Crystal	Symmetry	System	Method	Remark	Result
OH-terminated α-cristobalite SiO2(101), 4.9 single SiOH/nm²	-	reaction O-AlMe2* + O → O-AlMe(CH2)* + OH (hydrogen abstraction by a radical; following O-H* + AlMe3 → O-AlMe2* + CH4; the grafted Al is bonded to one O and one OH of the surface), 1.63 nm² surface cell	r²SCAN+rVV10	-	R(O-H) in the transition-state geometry, new bond 1.65 angstrom; transition-state interatomic distance of the C–H bond broken in the reaction 1.13 angstrom; lower bound on the imaginary vibrational wavenumber of the transition state 62 cm-1
rhenium(0001)	-	-	r²SCAN+rVV10	-	work function 5.11 eV
indium gallium zinc oxide InGaZnO4	P2/m, no. 10	oxygen–zinc divacancy, cations ordered, O site, first shell of 2 Ga + 2 Zn with mean distance 1.99 Å, m_tot = 0 μB at q = +2 and 1 μB at q = +1, metastable (not lowest-energy) state at q = +1	DFT (r2SCAN)	one charge is never the lowest (negative U); one charge would lose its carrier to a band; such values missed their lab check	Franck–Condon shift dFC in charge state +2, from the geometry of charge state +1 1.19 eV; Huang–Rhys factor on the q = +2 potential energy surface, starting from the q = +1 structure 47; effective harmonic phonon energy of the q = +2 potential energy curve in the +2/+1 configuration coordinate diagram 22 meV; effective harmonic phonon energy of the q = +1 potential energy curve in the +2/+1 configuration coordinate diagram 18 meV; free-to-bound emission linewidth at 0 K (hole capture in charge state +1) 0.48 eV
pristine monoclinic HfO2(001)	-	surface O atom (bonded to 2 Hf; level with the adsorbate-free surface's top heavy atom) beside intact adsorbed pyridine, surface coverage 0.95 nm⁻²	r²SCAN+rVV10	the surface is metastable, as it has a lower form; a bond of the surface opens	shortest O–Hf bond length 1.94 angstrom; longest O–Hf bond length 2.01 angstrom
vacant O site near the interface of SiO2 on Si3N4	-	z = 1.5 Å into a-SiO2 (z = 0 at interface 1), bonding neighbors: 2 Si	hybrid DFT (HSE06)	one site in one model; one charge is only metastable; includes a wider rearrangement of the stack; the carrier is trapped on other atoms nearby; this method missed its lab check; includes rebonding	mass-weighted structural difference between the equilibrium geometries in charge states +1 and 0 17.0 amu^½ Å
the CsCl-type IrAl(110) / 7 atomic planes of Ti-terminated rock-salt TiN(111) / CsCl-type IrAl(110) junction	-	listed from the bottom up, matched at 6:10:6 surface cells, strained by up to 1.3%, each crystal's close-packed rows turned from the last one's by 19° then 19°	PBEsol + Landauer transport	the same calculation in r2SCAN missed its lab check on sharp joins of pure metals; an idealized interface	area-normalized resistance 9.23 fΩ m²; average probability of electron reflection 74.7 %; areal Landauer conductance 0.08093 ×10¹⁵ S/m²
[Co(OH)3(H2O)]⁻ = [Co(OH)4]²⁻ + H⁺ (aqueous)	-	-	r²SCAN-D4/SMD//B3LYP-D4 with no outer waters and a literature proton hydration energy	the same calculation in ωB97M-V/SMD missed its lab check; the method's mean absolute error on like measurements is 4.0 log units	pK_a at 25 °C 18.0
bare Ru(0001)	-	reaction [C4H9S]* + Hf(NMe2)4 → NMe2* + [C4H9S]Hf(NMe2)3 (Hf(NMe2)4 = tetrakis(dimethylamido)hafnium) at a full inhibitor layer of butanethiol (bound by BuSH → C4H9S* + ½ H2; 5.7 per nm²), less one molecule per cell,, 1.57 nm² cell, gas at 10 Pa	transition-state theory on rev-vdW-DF2//r²SCAN+rVV10	not checked against measurements; from a constrained structure, not a true saddle; with estimated vibrations	log k (base 10, k in s⁻¹) for the surface reaction from the adsorbed state at 250 °C -38.1
intermetallic CuAl	C2/m, no. 12	stoichiometric composition, β = 125°	PBEsol + transition-state theory with r²SCAN vibrations	the same calculation in r2SCAN missed its lab check on diffusion in compounds; leaves out a mechanism that could be faster; a lower path may exist	Ea of the net-transport (non-tracer) diffusivity of Cu along b at 300 °C 1.73 eV; log10 of the mass-transport (non-tracer) diffusion coefficient of Cu along the b axis in cm²/s at 100 °C -24.7; log10 of the mass-transport (non-tracer) diffusion coefficient of Cu along the b axis in cm²/s at 300 °C -16.6; log10 of the mass-transport (non-tracer) diffusion coefficient of Cu along the b axis in cm²/s at 400 °C -14.4
Br-exchanged Si(111):H (one H per top Si atom) with 7.8 H per nm² converted to Br	-	reaction H(surface) + 1/2 Br2(g) → Br(surface) + 1/2 H2(g), 1.15 nm² surface cell	rev-vdW-DF2//r²SCAN+rVV10	r2SCAN+rVV10 missed its lab check on metals	avg. reaction energy, zero to current coverage -1.27 eV
production of SiH3⁻ plus SiF2 by dissociative attachment of a free electron to vapor-phase Si(SiH3)F2	-	-	PBE0-D3(BJ)//ωB97X-D3(BJ)	not checked against measurements	thermodynamic threshold (T = 0 K) 0.05 eV
gas-phase dissociation P(OMe)3 → P(OMe)2 + OCH3	-	-	B2GP-PLYP-D3(BJ)//ωB97X-D3(BJ)	not checked against measurements	D_0 3.90 eV
gas-phase reaction Al(EtCp)(CH3)2 → Al(EtCp) + C2H6	-	-	rev-vdW-DF2//PBE0-D3(BJ)	not checked against measurements	heat of reaction, ΔH, at 298 K 38.9 kJ/mol
Ga2Se3 monolayer in the α-In2Se3 structural family	-	under +4% biaxial strain, relaxed from a polar initial structure, fourfold-coordinated metal at the bottom and sixfold-coordinated metal on top	DFT-LDA	not checked against measurements	lattice parameter a 3.885 angstrom; thickness t between the top and bottom planes of atoms 6.11 angstrom; height of the middle anion above the metals' mean 0.397 Å; out-of-plane polarization P_2D (positive upward) -9.820 pC/m; ΔV (vacuum above minus vacuum below) -1.109 V; mean in-plane 2D stress (positive if tensile) 4.41 N/m
HCN(ads) on Mo3Si(110) with Si termination	-	-	rev-vdW-DF2	-	shortest C-Si distance (adsorbate C, surface Si) 1.89 angstrom; shortest C-Mo distance (adsorbate C, surface Mo) 2.31 angstrom; shortest N-Si distance (adsorbate N, surface Si) 1.81 angstrom; shortest N-Mo distance (adsorbate N, surface Mo) 2.19 angstrom; adsorbate C–H bond length 1.11 angstrom; adsorbate C–N bond length 1.40 angstrom
the gas-phase dissociation GeCl2(NEt2) → GeCl(NEt2) + Cl	-	-	r²SCAN-D4//ωB97X-D3(BJ)	not checked against measurements	D_0 2.21 eV
clean TiN(100)	-	intact adsorbed CF3COOH, surface coverage 0.86 nm⁻²	r²SCAN on r²SCAN+rVV10 geometries	at best metastable, as a reacted form is lower	surface work function in the presence of the adsorbate 3.13 eV
gas-phase dissociative ionization e⁻ + GeH2MeCl → GeHMeCl⁺ + H + 2 e⁻	-	-	ωB97M-V//ωB97X-D3(BJ)	not checked against measurements	thermodynamic threshold (T = 0 K) 10.87 eV
magnesium–lutetium neutral-atom pair in isolation	-	sign convention: + for a positive Lu end, state: lowest found	scalar-relativistic r²SCAN	-	electric dipole moment at an internuclear distance of 0.25 Å -0.49 D; electric dipole moment at an internuclear distance of 0.3 Å -1.16 D; electric dipole moment at an internuclear distance of 0.35 Å -2.18 D; electric dipole moment at an internuclear distance of 0.4 Å -2.82 D; electric dipole moment at an internuclear distance of 0.45 Å -3.39 D; electric dipole moment at an internuclear distance of 0.5 Å -3.95 D
magnesium oxide MgO	Fm-3m, no. 225	boron atom occupying a magnesium lattice site neighboring a titanium atom occupying a magnesium lattice site, charge +2, C1 but nearly Cs symmetry, local vibrational mode: the 2nd highest of 4	DFT (r2SCAN)	-	KE(defect B)/KE(mode) 0.74; fraction of the mode's kinetic energy on an O atom 1.41 Å from the defect's B (largest fraction among 3 such atoms) 0.14; fractional contribution to the mode's kinetic energy from the 2nd largest contributor of 3 oxygen atoms 1.41 Å from the defect's boron 0.06; fractional contribution to the mode's kinetic energy from the 3rd largest contributor of 3 oxygen atoms 1.41 Å from the defect's boron 0.03; angle between ⟨111⟩ and the displacement of the defect B atom 20 deg
a shorted capacitor of wurtzite AlN (0001) between IrAl(110) electrodes	-	8 cation planes thick, CsCl-type IrAl strained to fit the film, abrupt single-domain model, polarized from bottom to top, with one N moved from the film's outermost layer into the electrode at the top interface, one per 83 Å², neutral cell	LDA on r²SCAN+rVV10 geometries	not checked against measurements; the electrode is strained by up to 5.8%	film-to-electrode N transfer energy ΔE 3.72 eV
rutile TiO2 with 1 Ti replaced by In and 1 interstitial lithium in a supercell of 8 formula units	-	lowest-energy config. found, stress σ = 0, s.g. P1	DFT (PBEsol)	not checked against measurements	lowest Γ-point optical phonon frequency (25-atom cell, no LO-TO splitting) 62 cm-1; max. optical phonon freq. at Γ (25-atom cell, no NAC) 794 cm-1
solid Co(tBu-amd)2	-	molecular crystal, space group Aea2, 2 formula units per primitive cell	r²SCAN-D4//rev-vdW-DF2	the same calculation in rev-vdW-DF2 missed its lab check on differences between like compounds; melting and decomposition are ignored; this method overstates metal-organics' vapor pressures, on average over tenfold; a very soft mode may overstate the entropy and pressure	decadic logarithm of the saturation pressure p_sat in Pa at 25 °C 1.0; decadic logarithm of the saturation pressure p_sat in Pa at 75 °C 3.7; decadic logarithm of the saturation pressure p_sat in Pa at 125 °C 5.7; sublimation temperature at 1 Torr vapor pressure 317 K
one Sb atom on free-standing graphene with a single C vacancy	-	at the transition state for passing through	r²SCAN+rVV10	the spin state depends on the k-mesh	local magnetic moment on the Sb atom from Hirshfeld partitioning 0.26 μB; net spin magnetization 0.96 μB